Simulation summary

r²SCAN run on ThS₂ (space group Fm3̄m, #225), (110) surface, d_slab = 11.7 Å finished: electron affinity = 2.71 eV
BEEF-vdW run on Sc4CoNi3 (space group P4/mmm), (110) surface, 11.0 Å film finished: work function = 3.80 eV
r²SCAN run on double perovskite Sr₂AlTaO₆, substitutional Ba on the Sr site (Ba_{Sr}), substitution level 1/8 finished: lattice constant a = 7.811 Å, mean distance from the doped site to its 12 nearest neighbours = 2.795 Å, change in volume per atom = 0.927 %
GGA-PBEsol run on ZrTi₃C₂Se₂ (space group P3m1, #156) finished: calculated gap between filled and empty levels = 0.000 eV
HSE run on Ti₄SnN₂O (space group P6̄m2, #187), (112̄0) surface, d_slab = 7.6 Å finished: calculated band gap = 0.00 eV
r2SCAN+D3(BJ) run on ZrSn₄S₇Se₃ (space group P3m1, #156), substitutional As on the Se site (As_{Se}) (site 1 of 3), substitution level 1/9 finished: lattice constant a = 3.697 Å, lattice constant c = 30.18 Å, mean distance from the doped site to its 3 nearest neighbours = 2.707 Å, change in volume per atom = -0.062 %
HSEsol run on CaVAs₂O₈ (space group C2/m, #12) finished: magnetic moment = 0.08 μB per atom
HSE run on Fr₂ZnTe₂ (space group C2/c, #15), neutral Zn monovacancy (V_{Zn}), 30-atom simulation cell finished: calculated widest gap near the Fermi level = 1.503 eV, calculated gap between filled and empty levels = 0.702 eV, net spin moment of the cell = 2 μB, largest spin moment on one atom = 0.270 μB
GGA-PBEsol run on thortveitite-type Sc2Ge2O7 (space group C2/m), As substituting for Ge, 1 in 8 finished: net spin moment of the cell = 1 μB, largest spin moment on one atom = 0.176 μB
r²SCAN run on Pd₆Cu₂Ge (space group P6̄2m, #189), (101̄0) surface, d_slab = 6.3 Å finished: mean distance to the nearest neighbour = 2.556 Å, distance between the film's outermost nuclei = 4.634 Å, shortest distance between two atoms = 2.487 Å
vdW-DF run on InSbSTe2 (space group Pm) finished: electron effective mass = 0.22 electron masses
HISS run on KNaPdSe₂ (space group Cmc2₁, #36), (110) surface, d_slab = 10.7 Å finished: calculated band gap = 0.33 eV
SevenNet-0 (machine-learned potential) run on ScO₂ (space group C2/m, #12) finished: volume = 10.9 Å³ per atom
PET-OMAD-S (machine-learned potential) run on InGaAl₆Sb₈ (space group Cm, #8) finished: shear modulus (Hill average) = 25.63 GPa, Young's modulus (Hill average) = 65.84 GPa, highest zone-centre vibration of the computed cell = 320.5 cm⁻¹, energy of mixing from InAl3Sb4 and GaAl3Sb4 in the P3m1 structure = -0.365 meV/atom, Poisson's ratio (Hill average) = 0.284, Vickers hardness (empirical estimate) = 3.871 GPa
PET-OMat-S (machine-learned potential) run on Hf₃Ni₂Zn₉ (space group Immm, #71), (001) surface, d_slab = 10.9 Å finished: surface energy = 1.23 J/m²
BEEF-vdW run on MgPtPd₄ (space group Cmmm, #65), neutral Pd monovacancy (V_{Pd}) (site 1 of 2), 36-atom cell, chemical potentials of the pure elements (remark: doubtful: it includes the strain energy of another functional's geometry) finished: formation energy = 1.09 eV